transition-state theory on r²SCAN+rVV10 gives H2 adsorbed on a full inhibitor layer of methanesulfonic acid (bound by MeSO3H + OH* → CH3SO3* + H2O; 3.6 per nm²) on amorphous Al2O3 with 7.2 OH per nm² (1.11 nm² cell) (remark: this method missed its lab check on layers' densities and losses; one patch of a glass that a learned potential made; the reference surface relaxed to a lower form; the slab has a lower form) a log10 k_des (k_des in s⁻¹) for desorption of the intact molecule at 350 °C of 13.0 and a log10 k_des (k_des in s⁻¹) for desorption of the intact molecule at 450 °C of 13.0.
transition-state theory on optB88-vdW//r²SCAN+rVV10 predicts that (2,4-dimethylpentadienyl)(ethylcyclopentadienyl)ruthenium adsorbed on a full inhibitor layer of butanethiol (bound by BuSH → C4H9S* + ½ H2; 5.7 per nm²) on clean Ru(0001) surface (lateral cell area: 1.57 nm²) (remark: not checked against measurements; with estimated vibrations) has a log10 k_des (k_des in s⁻¹) for desorption of the intact molecule at 150 °C of 11.9.
transition-state theory on HSE06-D3(BJ)//r²SCAN+rVV10 gives bis(ethylcyclopentadienyl)ruthenium adsorbed on a full inhibitor layer of bis(dimethylamino)dimethylsilane (bound by SiMe2(NMe2)2 + H* → SiC4H12N* + C2H7N; 2.0 per nm²) on β-Si3N4(0001) with 6.0 OH and 6.0 NH per nm² (1.50 nm² cell) (remark: not checked against measurements; the slab has a lower form; with estimated vibrations) a log10 k_des (k_des in s⁻¹) for desorption of the intact molecule at 150 °C of 11.6 and a log10 k_des (k_des in s⁻¹) for desorption of the intact molecule at 250 °C of 12.9.
transition-state theory on HSE06-D3(BJ)//r²SCAN+rVV10 gives MoCl5 adsorbed on a full inhibitor layer of (dimethylamino)trimethylsilane (bound by SiMe3(NMe2) + H* → SiC3H9* + C2H7N; 0.7 per nm²) on SiOCH model surface of methylated a-SiO2 (2.8 Si-CH3/nm², 1.4 OH/nm²) (lateral cell area: 1.45 nm²) (remark: not checked against measurements; one patch of a glass that a learned potential made; the slab may have a lower form; with estimated vibrations) a log10 k_des (k_des in s⁻¹) for desorption of the intact molecule at 250 °C of 10.7, a log10 k_des (k_des in s⁻¹) for desorption of the intact molecule at 400 °C of 12.0 and a log10 k_des (k_des in s⁻¹) for desorption of the intact molecule at 550 °C of 12.8.